DFT results

## hydrogen diffusion via the Si⁰–Si²⁺–O pathway at the SiO2/Si(001) interface (model B, entry 20, d(Si–Si) = 2.36 Å, ∠Si–O–Si = 142°, charge q = +1)
r2SCAN (VASP, relaxed, mesh: 1, repeats: 2x2x1) results
formation energy relative to the atom in crystalline Si and a host with the same charge: -1.12 eV